Calculated properties

r2SCAN gives Zr2Sb (space group I4/mmm) a color coordinate L* of 75, an a* (CIELAB colour) of 2, a colour coordinate b* of 8 and a CIE 1976 a,b chroma of 8.

r2SCAN predicts that La3TiAl8 (space group #160) has a N(E_F) of 0.49 per eV per atom.

r2SCAN gives La2SnO2 (space group #139) a N(E_F) of 0.31 per eV per atom.

r2SCAN predicts that Ag6BrF7 (space group #146) has a cell volume per atom of 16 Å3/atom.

r2SCAN predicts that monoclinic LaBO3 has a m*_DOS (electrons) of 4.2 m0, a conduction band effective density of states N_c at 300 K of 2.2e+20 cm^-3, a splitting between the lowest and second-lowest conduction bands of 0.29 eV, a hole effective mass m_h* of 1.5 m0, a DOS effective mass m*_DOS (holes) of 1.9 m0 and an effective density of states in the valence band at 300 K of 6.6e+19 cm^-3.

r2SCAN predicts that FrZn3F9 (space group P6/mmm) has an imaginary part of the interband dielectric function at 3 eV of 0.05 and an imaginary part of the interband dielectric function at 5 eV of 0.03.

r²SCAN + SOC predicts that V5Mn4Co (space group #123) has a Co orbital moment for magnetization along the c axis of 0.025 μB and a m_orb(Co) for M ∥ a of 0.028 μB.

r²SCAN+U gives Mg30MnFeO32 (space group #47) an energy offset ΔE to the next same-spin valence band of 0.11 eV and an energy separation between the spin-up and spin-down valence-band maxima of 0.93 eV.

r2SCAN gives FePd15Bi4 (space group #123) a N(E_F) of 0.54 per eV per atom.

r²SCAN+U predicts that La4Ni3O10 (space group Cmce) has an O 2p electron count per atom (filled states) of 4.9 and an occupied O 2p band centre relative to E_F of -3.04 eV.

r2SCAN predicts that Ti2VNi9 (space group #123) has an imaginary part of the interband dielectric function at 0.5 eV of 23, an imaginary part of the interband dielectric function at 0.75 eV of 24, an imaginary part of the interband dielectric function at 1 eV of 33, an imaginary part of the interband dielectric function at 1.25 eV of 46, an imaginary part of the interband dielectric function at 1.5 eV of 50 and an imaginary part of the interband dielectric function at 2 eV of 50.

r²SCAN+rVV10 gives Cs3PbCd2Cl9 (space group #164) an average electron effective mass of 0.33 m0.

r2SCAN gives Hf2CP (space group #194) a Hf 5d PDOS at E_F (states/eV/Hf atom) of 0.58, a C 2p PDOS at E_F (states/eV/C atom) of 0.093 and a P 3p PDOS at E_F (states/eV/P atom) of 0.16.

r²SCAN+U gives Cu3Ti2Ta2O12 (space group #12) an O 2p electron count per atom (filled states) of 5.0 and an oxygen 2p band centre (filled states only, valence band top at zero) of -2.84 eV.

r2SCAN gives MgPd14In (space group #123) a modulus of rigidity (G) of 48.5 GPa, an elastic modulus (E) of 133 GPa, a Poisson's ratio of 0.37, a crystal density of 11.1 g cm⁻³, a hydrostatic bulk modulus of 169 GPa and a universal anisotropy index A^U of 1.3.

r²SCAN+rVV10 predicts that SrCa2Cl6 (space group P-31m) has an average electron effective mass of 0.94 m0.